Calculated properties

HSE06 gives ordered MgS0.2Te0.8 (I-4) a bulk modulus of 41 GPa. PBEsol gives Nb4RuAlC2 (P-6m2) a bulk modulus of 218 GPa. r²SCAN gives tetragonal SiS2 (I-42d) a bulk modulus of 30 GPa. MACE-MPA-0 (machine-learned potential) predicts that Be4Te3O (P-43m) has a bulk modulus of 89 GPa. PBEsol predicts that Co3FeMn2Si6 (C2/m) has a bulk modulus of 246 GPa. PBEsol predicts that SnLaMg (P6_3/mmc) has a bulk modulus of 55 GPa. SevenNet-0 (machine-learned potential) predicts that InCu4Ag (F-43m) has a bulk modulus of 117 GPa. HSE06 gives TiBaP2 (R-3m) a bulk modulus of 76 GPa. PBEsol gives Tl6Si5 (R-3c) a bulk modulus of 49 GPa. PBEsol predicts that InAgRh2 (P4/mmm) has a bulk modulus of 176 GPa. PET-OMAD-S (machine-learned potential) predicts that CaYGe2 (Amm2) has a bulk modulus of 66 GPa. PBEsol gives YMoN3 (Cmcm) a bulk modulus of 154 GPa. MACE-MPA-0 (machine-learned potential) predicts that Cd3ZnSeTe3 (Cm) has a bulk modulus of 38 GPa. PBEsol gives Ca2PtH4 (I4/mmm) a bulk modulus of 59 GPa. LDA predicts that Sn2Ca (P-3m1) has a bulk modulus of 44 GPa. HSE06 predicts that Al2Ag2La (I4/mmm) has a bulk modulus of 77 GPa. rigid-ion Morse (force field) gives ZnSr2O3 (Immm) a bulk modulus of 86 GPa. MACE-MPA-0 (machine-learned potential) gives Sr3Al2Se6 (I4/mmm) a bulk modulus of 47 GPa. MACE-MPA-0 (machine-learned potential) gives Au2MgBaSi2 (P-3m1) a bulk modulus of 67 GPa. PBEsol predicts that Zn6S4SeTe (P3m1) has a bulk modulus of 69 GPa. rev-vdW-DF2 gives Bi2S2Se (R-3m) a bulk modulus of 38 GPa. MACE-MPA-0 (machine-learned potential) gives PdCaSb2O6 (R3) a bulk modulus of 47 GPa. PET-OMat-S (machine-learned potential) predicts that V3CuAg (Cmcm) has a bulk modulus of 147 GPa. PBEsol predicts that ordered In0.2Ga0.4Al0.4N (Imm2) has a bulk modulus of 181 GPa.